Simulation summary

Crystal; Symmetry; Case; Functional; Remark; Result
Ca3AlP3; Pnma; interstitial P; r2SCAN with HSE06 band edges; further charges may be stable; "(0/-1) CTL above the VBM 1.09 eV; (0/-1) CTL below the CBM 0.47 eV"
Sn2P2Se6; P21/c; P vacancy; r2SCAN+rVV10 with HSE06 band edges; further charges may be stable; "(+1/-1) CTL above the VBM 0.80 eV; (+1/-1) CTL below the CBM 0.91 eV"